Simulation summary

Q: What does rev-vdW-DF2 give for a two-layer heterojunction with Bi₂Se₃ above and polar α-In₂Se₃ below (1×1 on 1×1 supercell, polar layer strained to match, polarization pointing away from Bi₂Se₃, which sits on the sixfold-coordinated side) (remark: not checked against measurements)?
A: The electrostatic potential difference (top vacuum minus bottom vacuum) is -0.997 V.